Computed values

formula & case & method & remark & result \\
\hline
the reaction Al(CH2CHCH2)(N(CH3)2)* → Al(N(CH3)2)* + CH2CHCH2* on Al/Rh-terminated RhAl(110) & - & rev-vdW-DF2 & - & Al-C bond length in the transition state (breaking bond) 3.37 Å; modulus of the imaginary harmonic frequency of the transition structure on a rigid slab 93 cm⁻¹; net Bader charge of the adsorbate at the transition state 0.80 e; ΔE$_{ZPE}$‡ for the forward reaction -0.03 eV \\
reaction Al(C2H5)* → Al* + C2H5* on Al/Sc-terminated Al3Sc(111) precovered with 13.8 Al per nm² & surface cell area 1.16 nm² & rev-vdW-DF2 & the saddle has no imaginary mode on a rigid slab & Al-C bond length in the transition state (breaking bond) 2.25 Å; net Bader charge of the adsorbate at the transition state -0.39 e; ΔE$_{ZPE}$‡ for the forward reaction -0.05 eV \\